{"formula": "K2NaCuF6", "sg": "Fm-3m", "xc": "DFT (r2SCAN)", "electron effective mass mn* (density of states) [m₀]": 5.5, "NC (300 K) [cm^-3]": 3.3e+20, "energy of the next same-spin conduction band above the lowest conduction band [eV]": 0.07, "hole mass [m₀]": 13, "valence-band density-of-states effective mass [m₀]": 14, "valence band effective density of states Nv at 300 K [cm^-3]": 1.3e+21}
{"formula": "Cs2(NO2)(NO3)", "sg": "Ima2", "xc": "DFT (r2SCAN)", "hole effective mass along the c axis [m₀]": 11, "hole effective mass along b [m₀]": 19}
{"formula": "YRaKB₆O₁₂", "sg": "#146", "xc": "hybrid DFT (HSE06)", "computed energy gap [eV]": 6.9}
{"formula": "B1 calcium polonide", "xc": "r2SCAN+rVV10", "11 component of the elastic stiffness tensor in Voigt notation [GPa]": 85.2, "12 component of the elastic stiffness tensor in Voigt notation [GPa]": 12.7, "44 component of the elastic stiffness tensor in Voigt notation [GPa]": 18.0}
{"formula": "InPd₄Sc₃", "sg": "#166", "xc": "DFT (r2SCAN)", "bulk elastic modulus [GPa]": 124}
{"formula": "GaMn₂Y₆", "sg": "#71", "xc": "DFT (r2SCAN)", "4d orbital population per Y atom (occupied states)": 2.1, "normalized first moment of the occupied Y 4d projected density of states about EF [eV]": -1.24, "3d orbital population per Mn atom (occupied states)": 5.6, "normalized first moment of the occupied Mn 3d projected density of states about EF [eV]": -2.96, "4s orbital population per Ga atom (occupied states)": 1.3, "normalized first moment of the occupied Ga 4s projected density of states about EF [eV]": -6.12}
{"formula": "Al₂Rb₃H₉", "sg": "#194", "xc": "DFT (r2SCAN)", "electron effective mass in the ab plane [m₀]": 0.49, "me*[001] [m₀]": 0.75}
{"formula": "CdBa₂Br₆", "sg": "#14", "xc": "r2SCAN+rVV10", "5p orbital population per Ba atom (occupied states)": 6.0, "occupied Ba 5p band center relative to the valence band maximum [eV]": -11.32, "4d orbital population per Cd atom (occupied states)": 10, "occupied Cd 4d band center relative to the valence band maximum [eV]": -7.01, "4p orbital population per Br atom (occupied states)": 5.7, "occupied Br 4p band center relative to the valence band maximum [eV]": -1.26}